Computed values

formula & space group & system & observed & method & remark & result \\
\hline
titanium iron nitride Ti₃FeN & Cmcm & (110) face, 5.7 Å film & - & r²SCAN+rVV10 & - & surface energy per unit area 2.62 J/m^2 \\
Au3Ag2CuIn2 & Cm & (010) surface, 7.5 Å film & - & HSE06 hybrid DFT & - & average DOS within approximately ±0.2 eV of the Fermi level 0.239 states/eV per atom \\
CuSnSbSe₃(001) surface & P2₁/m & 8.7 Å film & - & HISS & - & calculated band-gap energy 1.07 eV \\
C54 TiSi2 & Fddd & - & - & HISS+SOC & - & average DOS within approximately ±0.4 eV of the Fermi level 0.272 states/eV per atom \\
intermetallic CoPt₂Ni₂ & I4mm & neutral Pt_Co, 25-atom cell, from the pure elements & - & DFT (PBEsol) & - & formation enthalpy -0.09 eV \\
silver indium selenide AgInSe₂ & R3̄m & Pb_Ag, 1 in 7 & - & optB88-vdW & doubtful: it includes the strain energy of another functional's geometry & ΔE_sub -1.02 eV \\
chalcopyrite CdGeAs₂ & I4̄2d & - & band gap = 0.53 eV & HSE06 hybrid DFT & - & calculated band-gap energy 0.48 eV \\
zirconium manganese antimonide Zr₅MnSb₂ & I4/mcm & - & - & DFT-LDA & doubtful: it includes the strain energy of another functional's geometry & heat of formation -0.56 eV atom⁻¹ \\
Cd6STe5 & P3m1 & Ag substituting for Cd (site 4 of 6), 1 in 18 & - & r2SCAN meta-GGA & doubtful: the moment doesn't fit the electron count, so bands are partly filled on this k-mesh & net spin magnetic moment per cell 0.549 μ_B; max. atomic spin moment m_s 0.071 μ_B \\
gold tin antimonide Au₂Sn₂Sb & Cmc2₁ & (010) face, 12.6 Å film & - & r2SCAN meta-GGA & - & average DOS within approximately ±0.2 eV of the Fermi level 0.423 states/eV per atom \\
intermetallic LaPd₂Rh₂Hg & Imm2 & - & - & r2SCAN meta-GGA & - & average DOS within approximately ±0.4 eV of the Fermi level 0.922 states/eV per atom; energy relative to the composition-weighted average of LaPd₄Hg and LaRh₄Hg in their F4̄3m forms 36.89 meV per atom \\
strontium vanadium oxide Sr₅V₄O₁₅ & P3̄m1 & - & - & PET-OMAD-S (machine-learned potential) & - & compression modulus 130 GPa \\
yttrium nickel nitride Y₂NiN₂ & I4/mmm & Co_Ni, 1 in 5 & - & TM & doubtful: it includes the strain energy of another functional's geometry & ΔE_sub 0.35 eV \\
AgBGeO₄ & I4̄ & - & - & DFT (PBEsol) & - & polycrystalline shear modulus in the Voigt-Reuss-Hill approximation 38.64 GPa; Young's modulus (Voigt–Reuss–Hill average) 105.0 GPa; elastic stiffness coefficient c11 190.8 GPa; elastic stiffness coefficient c12 83.96 GPa; elastic stiffness coefficient c13 103.7 GPa \\
GdSbO₄ & P2/c & - & - & HSE06 hybrid DFT & - & max. atomic spin moment m_s 6.927 μ_B \\
ordered Sr₀.₅Ca₀.₅O & I4₁/amd & - & - & MACE-MPA-0 (machine-learned potential) & - & polycrystalline shear modulus in the Voigt-Reuss-Hill approximation 63.56 GPa; Young's modulus (Voigt–Reuss–Hill average) 155.2 GPa; elastic stiffness coefficient c11 173.3 GPa; elastic stiffness coefficient c12 48.11 GPa; elastic stiffness coefficient c13 50.97 GPa; elastic stiffness coefficient c33 186.8 GPa \\
LaSc2Rh9 & C2/m & Co substituting for Rh (12-fold site), 1 in 27 & - & r2SCAN meta-GGA & - & average DOS within approximately ±0.4 eV of the Fermi level 0.894 states/eV per atom; spin polarization near E_F -4.01 %; net spin magnetic moment per cell 2.228 μ_B; max. atomic spin moment m_s 1.819 μ_B \\
intermetallic Ti₄MoIr₅(110) surface & P4/mmm & 8.1 Å film & - & r2SCAN meta-GGA & - & surface energy per unit area 2.55 J/m^2 \\
Y6AsSe5 & C2/m & N substituting for Se (site 2 of 3), 1 in 15 & - & HSEsol & - & average DOS within approximately ±0.4 eV of the Fermi level 0.338 states/eV per atom \\
intermetallic Zr₂AuAg(110) surface & P4/mmm & 6.5 Å film & - & HSE06 hybrid DFT & - & average DOS within approximately ±0.2 eV of the Fermi level 0.763 states/eV per atom \\
tungsten molybdenum aluminum nitride W₂MoAl₃N₆ & P3m1 & In_Mo, 1 in 4 & - & HSE06 hybrid DFT & doubtful: it includes the strain energy of another functional's geometry & ΔE_sub 2.71 eV \\
Ti₃VCN₃ & R3m & - & - & r2SCAN meta-GGA & - & average DOS within approximately ±0.2 eV of the Fermi level 0.414 states/eV per atom \\
MnNi2 & I41/amd & (001) surface, 21.5 Å film & - & r2SCAN meta-GGA & doubtful: it includes the strain energy of another functional's geometry & surface energy per unit area 2.09 J/m^2 \\
scandium titanium oxide Sc₂TiO₅ & Cmcm & (001) face, 5.0 Å film & - & HSE03 & - & calculated direct band gap 4.658 eV \\